First-principles data

Ca6PdAu5 (C2/m), Ba substituting for Ca (next to 6 Au and 2 Pd), 1 in 18 by DFT-r2SCAN -> substitution energy 0.48 eV
CaAu4Al8Si (P4mm, No. 99), point defect Ag(Au) (site 4 of 4), 1 in 8 by AM05 (remark: doubtful: it includes the strain energy of another functional's geometry) -> substitution energy 1.07 eV
Pt3In2 (P63/mmc), Ga substituting for Pt, 1 in 24 by DFT-PBEsol -> substitution energy 0.43 eV
Nb2Mn3Pt (R-3m), Ag substituting for Pt, 1 in 4 by DFT-r2SCAN -> substitution energy 2.62 eV
orthorhombic-II hafnium oxide, point defect Na(Hf), 1 in 8 by mBEEF (remark: doubtful: it includes the strain energy of another functional's geometry) -> substitution energy 10.81 eV
FeSi-type PtAl, point defect Ta(Pt), 1 in 32 by DFT (LDA) (remark: doubtful: it includes the strain energy of another functional's geometry) -> substitution energy 3.43 eV
AgCu2 (Fd-3m, No. 227), point defect Au(Ag), 1 in 8 by rMS-RPBEl (remark: doubtful: it includes the strain energy of another functional's geometry) -> substitution energy -0.22 eV
Zr3Nb2Sn3 (P63/mcm, No. 193), point defect Cd(Sn), 1 in 12 by DFT-PBEsol -> substitution energy 1.37 eV